At the GGA-PBEsol level, the point defect As_S (site 3 of 3) in alpha-gadolinium sesquisulfide (1 in 24) shows a total spin magnetic moment of the cell of 113 μ_B and a maximum local spin moment of 6.977 μ_B.
At the r²SCAN level, the neutral point defect H_i in scandium vanadium chromium oxide ScVCr2O6 (R3, no. 146) (40-atom cell) shows a total spin magnetic moment of the cell of 15 μ_B and a maximum local spin moment of 2.518 μ_B.
At the r²SCAN level, the point defect Pd_Ca in calcium stannate (R-3, no. 148) (1 in 6) shows a total spin magnetic moment of the cell of 2 μ_B and a maximum local spin moment of 1.353 μ_B.
At the GGA-PBEsol level, the point defect Si_O (site 2 of 5) in beta-magnesium molybdate (1 in 32) shows a total spin magnetic moment of the cell of 2 μ_B.
At the SCAN+rVV10 level, the neutral point defect V_P in AsP3 (R3, no. 146) (36-atom cell) shows a total spin magnetic moment of the cell of 1 μ_B and a maximum local spin moment of 0.276 μ_B.
At the GGA-PBEsol level, Rh substituting for Ge in MgGeP2 (I-42d) (1 in 8) shows a total spin magnetic moment of the cell of 0.929 μ_B and a maximum local spin moment of 0.201 μ_B.
At the HSE level, C substituting for N (site 3 of 6) in Sc4In3AlN8 (Pmm2) (1 in 16) (remark: doubtful) shows a total spin magnetic moment of the cell of 0.000 μ_B and a maximum local spin moment of 0.000 μ_B.
At the GGA-PBEsol level, the point defect Mn_Cr (site 1 of 2) in calcium chromium hafnium oxide CaCr2HfO6 (R3, no. 146) (1 in 8) shows a total spin magnetic moment of the cell of 1 μ_B and a maximum local spin moment of 3.152 μ_B.
At the r²SCAN+D3(BJ)-ATM level, Te substituting for Cl (site 1 of 2) in KNa2YCl6 (R3) (1 in 18) shows a total spin magnetic moment of the cell of 1 μ_B and a maximum local spin moment of 0.645 μ_B.
At the r²SCAN level, the neutral point defect V_O (site 3 of 4) in sodium cobalt oxide Na4CoO4 (P-1, no. 2) (36-atom cell) (remark: not the ground state) shows a total spin magnetic moment of the cell of 18 μ_B and a maximum local spin moment of 3.005 μ_B.
At the r²SCAN+rVV10 level, the neutral point defect V_Y (site 3 of 3) in lanthanum yttrium oxide LaY3O6 (R3, no. 146) (70-atom cell) shows a total spin magnetic moment of the cell of 3 μ_B and a maximum local spin moment of 0.631 μ_B.
According to GGA-PBEsol, Zn substituting for Nb in Li3NbO4 (I-43m) (1 in 4) has a total spin magnetic moment of the cell of 3 μ_B and a maximum local spin moment of 0.540 μ_B.
According to HLE16, the point defect Na_Ta in M'-yttrium tantalate (P2/c, no. 13) (12.5% Na) has a total spin magnetic moment of the cell of 4 μ_B and a maximum local spin moment of 0.816 μ_B.
At the optPBE-vdW level, the neutral point defect V_Li (site 2 of 3) in Li3LaAt6 (C2, no. 5) (30-atom cell) (remark: doubtful: the moment doesn't fit the electron count, so bands are partly filled on this k-mesh) shows a total spin magnetic moment of the cell of 0.733 μ_B and a maximum local spin moment of 0.098 μ_B.
According to DFT-LDA, the point defect W_Te (4-fold site) in digallium pentatelluride (I4/m, no. 87) (1 in 20) has a total spin magnetic moment of the cell of 4 μ_B and a maximum local spin moment of 2.335 μ_B.
According to HISS, Sn substituting for Ti (16-fold site) in Ti4Ni2O (Fd-3m) (1 in 16) has a total spin magnetic moment of the cell of 12.87 μ_B and a maximum local spin moment of 0.613 μ_B.